{"compound": "Si(100)-(2×1) surface with every surface dimer terminated by one Br per atom", "system": "etch step (*Si)2(*SiBr)SiBr + H(g) → Si-H-Si, with the radical bridging the two atoms whose bond has parted (H• breaking the Si-Si back bond), simulation cell with a 1.18 nm² cross-section parallel to the surface", "method": "HSE06-D3(BJ)//r²SCAN+rVV10 with a ωB97M-V cluster correction", "remark": "r2SCAN+rVV10 missed its lab check on barriers; semilocal DFT tends to lower or remove radicals' barriers; the saddle covers only a later part of the step; the saddle covers only part of the step", "activation barrier in the reverse direction [eV]": 0.26}
{"compound": "interstitial O at a Σ17 61.9° (1 5̄ 5)/(7̄ 1̄ 1) asymmetric GB in bcc Mo", "system": "number 45 of 60 candidate sites, most stable first, ranked by a machine-learned force field, solute areal density 0.71 nm⁻²", "method": "PBEsol + Landauer transport", "remark": "the same calculation in r2SCAN missed its lab check on pure metals' clean boundaries", "additional specific resistance due to the solute [fΩ m²]": 0.054, "specific resistance [fΩ m²]": 0.953, "⟨R⟩ for electrons impinging from the (1 5̄ 5) grain [%]": 53.1, "⟨R⟩ for electrons impinging from the (7̄ 1̄ 1) grain [%]": 55.4, "conductance per area from the Landauer formula [×10¹⁵ S/m²]": 0.5692}